Computed values

PBE run on CsSeTl (space group Pnma) finished: volume = 41 Å³ per atom
r²SCAN run on SrSnN2 (space group Pbca) finished: total magnetic moment per atom = 0.0 μB per atom
PBE run on wurtzite-derived zinc antimony nitride (space group Cmc21) finished: total magnetic moment per atom = 0.0 μB per atom
r²SCAN run on MgPb5 (space group P-6m2) finished: volume = 30 Å³ per atom
r²SCAN run on Al2BeRh4Zn (space group I4/mmm) finished: modulus of rigidity (G) = 115 GPa, modulus of elasticity in tension = 293 GPa
r2SCAN+U+rVV10 run on VF3 (vanadium(III) fluoride) (space group R-3c) finished: theoretical bandgap energy = 1.1 eV
PBE run on YNi2 (space group P6/mmm) finished: K0 = 104 GPa
r2SCAN+rVV10 run on AgScSe2 (space group I41md) finished: formation energy per atom = -1.2 eV/atom